{"compound": "CCH2CH2CH(O)CHC adsorbed on Ru(0001)", "method": "RPBE//rev-vdW-DF2", "remark": "the same calculation in rev-vdW-DF2 missed its lab check", "formation energy referenced to gas-phase CH₄, H₂O and H₂ [eV]": 7.15}